First-principles data

* Cl1 Hg1 Te1 (P-1), sheet, 3 layers thick: r²SCAN+D3(BJ) electron band mass 0.21 m₀
* NiC4N2H8O4 (C2/m): DFT-HSE06 electron band mass 1.64 m₀
* Ca1 Mn1 O1 S1 (Cmc2_1): DFT-r2SCAN (remark: not the ground state) electron band mass 1.30 m₀
* Hf1 N4 O2 Zr3 (Amm2): DFT-PBEsol (remark: doubtful: it relaxed to a cell whose proportions differ from the given one's by over 8%) electron band mass 0.32 m₀